Simulation summary

Crystal; Space group; System; Theory; Remark; Result
W(110) (clean surface); -; "surface W atom (bonded to H and 10 W, and to C of the adsorbate; level with the adsorbate-free surface's top heavy atom) beside intact adsorbed Hf(NEtMe)4, coverage 0.67 per nm²"; r²SCAN on r²SCAN+rVV10 geometries; -; "Bader charge of W (ground state) 0.03 e; Bader charge of W (with the core hole, counting its charge) -0.55 e"
rhodium deposition via RhH(PF3)4(g) + 9/2 O3(g) → Rh(s) + 4 POF3(g) + 9/2 O2(g) + 1/2 H2O(g); -; -; rev-vdW-DF2; this method missed its lab check, putting depositions too far uphill; "electronic reaction energy -16.31 eV; reaction free energy with each gas at 1 bar (200 °C) -18.43 eV; reaction free energy with each gas at 1 bar (300 °C) -18.89 eV; reaction free energy with each gas at 1 bar (400 °C) -19.33 eV"
W2C; P-31m; Pt migration by the interstitial mechanism; r2SCAN; not checked against measurements; "migration barrier (within the (001) plane) 1.68 eV; migration barrier (in all three dimensions) 2.68 eV; solution energy at the highest saddle (against bulk Pt) 6.14 eV"
ZrO2(-111) (monoclinic, hydroxylated, bridging OH at 4.5 nm⁻²); -; "N atom (in C4H12N2Zr; bonded to 2 C and Zr, and to Zr of the surface) of the adsorbed product of the step O-H* + O-Zr(NMe2)3* → (O)2Zr(NMe2)2* + HNMe2 (earlier: Zr(NMe2)4 binds at O-H and loses NMe2 as HNMe2), coverage 0.75 per nm²"; r²SCAN ΔSCF on r²SCAN+rVV10 geometries; "its lab check passed, but had no case like this; the product may have lower forms"; core-level N 1s binding energy (from the vacuum level of the adsorbate-free surface, calibrated to one measured line) 402.52 eV
In-Zn-O in the amorphous phase (In:Zn at. ratio 2:1); -; "In atom (bonded to 6 O; to 5 O without the defect; 3.36 Å from the defect) at interstitial H (charge +1; as a hydroxyl; nearest metals Zn at 2.4 Å, In at 2.6 Å, In at 2.8 Å, In at 2.8 Å and In at 3.4 Å)"; r2SCAN; "such values missed their lab check, which had only other elements; a learned potential made the glass; includes a lasting rearrangement of the glass; the sign means little, as η is near 1"; "quadrupole coupling C_Q of ¹¹⁵In 214 MHz; field-gradient asymmetry η 0.90"
cubic BN (F-43m) containing 2.7×10²¹ cm⁻³ substitutional Cd on B sites (3.12% site fraction); -; periodic array of neutral dopants, at the undoped r2SCAN lattice, no spin-orbit coupling; TASK on r²SCAN geometries; "not checked against measurements; one dopant per cell can't show mixed charge states"; number of free carriers per dopant in the host's bands 0.00
clean (110) face of GaAs; -; "reaction H2S(g) → SH* + H* (dissociative adsorption; SH goes to the Ga atom and H to the As atom) at two bonded surface atoms (bare Ga and bare As), 1.35 nm² cell"; r²SCAN+rVV10; this method missed its lab check on barriers; "activation barrier (from the adsorbed state) 0.98 eV; transition-state energy (relative to the separated reactants) 0.12 eV; reverse barrier 1.07 eV"
the reaction 5 Ti(CH3)2Cp2(g) + 13 SiCl4(g) + 36 H2(g) → Ti5Si3(s) + 10 cyclo[CH(SiH3)CHCHCHCH](g) + 5 C2H4(g) + 52 HCl(g); -; -; r²SCAN+rVV10//rev-vdW-DF2; this method missed its lab check, putting depositions too far uphill; "electronic reaction energy 53.03 eV; reaction free energy with each gas at 1 bar (200 °C) 39.62 eV; reaction free energy with each gas at 1 bar (300 °C) 36.92 eV; reaction free energy with each gas at 1 bar (400 °C) 34.28 eV"
fluorinated bixbyite In2O3(111), with 10.1 F per nm²; -; etch step *InF4 + HCl(g) → *InF4-Cl + H (on 1 F) (HCl splitting its H-Cl bond), 1.78 nm² cell; r²SCAN+rVV10; "not checked against measurements; the surface has many forms, and lower ones may exist"; adsorption energy before reaction (negative if bound) -0.45 eV
short-circuited Mo(110)/wurtzite ZnO(0001)/Mo(110) capacitor; -; 8 cation planes thick, bcc Mo strained to fit the film, single domain; r²SCAN+rVV10; "this method missed its lab check; an interface reacted; carriers spilled into the film in r2SCAN+rVV10, so barriers and fields reflect a pinned band edge, not the interface; includes any change in the interface's bonding"; "change in the electron barrier on polarization switching (pointing away from the electrode minus toward it) -0.11 eV; effective screening length -0.006 Å"
the first intermediate in the aqueous cleavage of the Si-O bond of SiF3-OAl(OH)3⁻ (a cluster model of a silicate of Al) by water; -; "3 further explicit waters, in pure water, associative path; at this point: adduct"; ωB97M-V/SMD//B3LYP-D4; -; "Si-O Wiberg bond order (bond to the leaving group) 0.81; intrinsic atomic orbital charge on the central Si 2.02 e; intrinsic atomic orbital charge on the leaving O -1.08 e"
TiB2; P6/mmm; AlB2-type structure, in tension along [0001], other stresses relaxed; r2SCAN; -; "strain energy (at 1% tensile strain) 1.2 meV/atom; strain energy (at 2.5% tensile strain) 7.1 meV/atom; strain energy (at 5% tensile strain) 27.4 meV/atom; strain energy (at 7.5% tensile strain) 59.5 meV/atom; strain energy (at 10% tensile strain) 101.8 meV/atom; strain energy (at 12.5% tensile strain) 153.1 meV/atom"